Computed values

formula; space group; theory; remark; formation energy [eV/atom]; lab value
γ′-Ni3Al; Pm-3m; MACE-MPA-0 (machine-learned potential); -; -0.4; formation enthalpy = -150.8 kJ/mol (α')
BiSbTe₃; Cm; r²SCAN+rVV10; doubtful: it includes the strain energy of another functional's geometry; -0.2; -
Ba₂Br₆Mg; P-3m1; WC; -; -2.2; -
AlB3As4; C2/m; LDA; doubtful: it includes the strain energy of another functional's geometry; 0.2; -
O₆Pb₂SnZr; I4/m; r2SCAN; -; -2.2; -
GaGe₂ScSe₅; P3m1; rVV10; -; -0.7; -
CoFe₂Pt; Pmmm; r2SCAN; doubtful: it includes the strain energy of another functional's geometry; -0.2; -
CNNb₂W₂; P4mm; PBEsol; -; -0.6; -
ordered Zr₀.₅Ti₀.₅O₂; P2₁/m; PW91; doubtful: it includes the strain energy of another functional's geometry; -3.2; ZrTiO4 (Pbcn): formation enthalpy = -2024.1 kJ/mol, or -3.4964 eV/atom (298 K)
MnFePt6; P4/mmm; PBE; -; -0.3; -
NiPdGeSi; Pmn21; SevenNet-0 (machine-learned potential); doubtful: it relaxed to a cell whose proportions differ from the given one's by over 8%; -0.4; -
AlCuTi₂; P4/mmm; PBE; -; -0.2; -
ordered W₀.₅Mo₀.₅O₃; P4/n; PBE; -; -2.0; -
MoSn₂Te₆; C2/m; rev-vdW-DF2; -; -0.1; -
GeLaLiP₂; Pmmm; PBEsol; -; -0.8; -
BMnV; Fmmm; PET-OMat-S (machine-learned potential); -; -0.5; -